First-principles data

## amorphous In-Ga-Zn oxide (In:Ga:Zn = 3:1:1), O atom (bonded to 1 Ga and 2 Zn; 2.75 Å from the defect) at an O vacancy holding two H (charge +2; as one H on metal and a hydroxyl; the missing O was bonded to 1 In and 3 Zn; nearest metals In at 2.0 Å, Zn at 2.1 Å, Zn at 2.3 Å, Zn at 2.8 Å and Zn at 3.1 Å)
LAK on r2SCAN geometries results
remark: such values missed their lab check; a learned potential made the glass
C_Q(¹⁷O): 4.09 MHz

## InGaZnO4 in the amorphous phase, O atom (bonded to 1 Ga and 2 Zn; 3.26 Å from the defect) at an O vacancy holding one H (charge +1; as H on metal; the missing O was bonded to 2 Ga and 2 Zn; nearest metals Zn at 1.7 Å, Ga at 1.7 Å, Ga at 2.3 Å, Zn at 2.6 Å and Zn at 3.6 Å)
DFT (r2SCAN) results
remark: such values missed their lab check; a learned potential made the glass
C_Q(¹⁷O): 5.45 MHz
electric field gradient asymmetry parameter: 0.26

## In-Ga-Zn oxide (amorphous, 3:1:2 metal atomic ratio), O atom (neighbours In at 2.09 Å (which has 5 O), In at 2.16 Å (6 O), In at 2.19 Å (6 O); 3.59 Å from the defect) at an O vacancy (charge +2; the missing O was bonded to 2 In and 1 Ga; nearest metals Ga at 2.4 Å, In at 2.6 Å, Ga at 3.2 Å, In at 3.3 Å and Zn at 3.4 Å)
LAK on r2SCAN geometries results
remark: such values missed their lab check; a learned potential made the glass
C_Q(¹⁷O): 5.03 MHz
electric field gradient asymmetry parameter: 0.33

## amorphous In-Ga-Zn oxide (In:Ga:Zn = 10:1:1), O atom (bonded to 2 In, 1 Ga and 1 Zn; 3.99 Å from the defect) at interstitial H (charge -1; as a hydroxyl; nearest metals In at 2.6 Å, In at 2.7 Å, In at 2.7 Å, In at 2.8 Å and In at 2.9 Å)
LAK on r2SCAN geometries results
remark: such values missed their lab check; a learned potential made the glass; it may ionize in a larger cell; metals trap two of the electrons, and in HSE06 such forms are almost never as stable as charge +1
C_Q(¹⁷O): 3.48 MHz

## indium zinc oxide (amorphous, 1 In per 3 Zn), O atom (bonded to 3 In and 1 Zn; 3.40 Å from the defect) at interstitial H (charge -1; as a hydroxyl; nearest metals Zn at 2.3 Å, Zn at 2.5 Å, Zn at 2.6 Å, In at 2.7 Å and Zn at 3.0 Å)
DFT (r2SCAN) results
remark: such values missed their lab check; a learned potential made the glass; it may ionize in a larger cell; metals trap two of the electrons, and in HSE06 such forms are almost never as stable as charge +1
C_Q(¹⁷O): 3.41 MHz
electric field gradient asymmetry parameter: 0.16

## In-Ga-Zn oxide (amorphous, 4:1:1 metal atomic ratio), O atom (bonded to 4 In; 2.59 Å from the defect) at an O vacancy holding two H (charge 0; as two H on metals; the missing O was bonded to 3 In and 1 Ga; nearest metals In at 2.2 Å, In at 2.2 Å, In at 2.2 Å, Ga at 2.3 Å and In at 3.1 Å)
DFT (r2SCAN) results
remark: such values missed their lab check; a learned potential made the glass
C_Q(¹⁷O): 2.97 MHz
electric field gradient asymmetry parameter: 0.85

## In-Ga-Zn oxide (amorphous, 1:3:2 metal atomic ratio), O atom (bonded to 3 Ga and 1 Zn at 1.90 to 2.04 Å), defect-free, quenched sample 1
LAK on r2SCAN geometries results
remark: such values missed their lab check; a learned potential made the glass
C_Q(¹⁷O): -1.08 MHz

## indium gallium oxide (amorphous, 3 In per 1 Ga), O atom (bonded to 1 In and 2 Ga at 1.83 to 2.27 Å), defect-free, quenched sample 3
DFT (r2SCAN) results
remark: such values missed their lab check; a learned potential made the glass
C_Q(¹⁷O): 3.96 MHz
electric field gradient asymmetry parameter: 0.71